grain boundary diffusion of Cl along the Σ5 (310)[001] symmetric tilt grain boundary in fcc Rh by r²SCAN (remark: this method missed its lab check) -> relative stability of substitutional Cl (energy above the lowest-energy Cl state there) 0.00 eV, energy difference between the substitutional Cl–vacancy pair on Rh sites and the most stable state of Cl there 0.42 eV, energy difference between the Cl interstitial or interstitialcy and the most stable state of Cl there 0.36 eV
C_O-H complex near the a-HfO2/a-InGaZnO4 interface, 3.1 Å into the a-InGaZnO4 from interface 1 by HSE06 (remark: one site in one model; the passivant doesn't stay bonded at the defect) -> integrated spin density in charge state -1 0.00 Bohr magnetons